First-principles data

| crystal | measured | method | calculated band gap [eV] |
|---|---|---|---|
| β-NaFeO2-type LiInS$_{2}$ | band gap 3.56 eV (298 K) | r2SCAN+rVV10 | 2.8 |
| hingganite YBeSiO$_{4}$(OH) | - | DFT-HSE06 | 6.8 |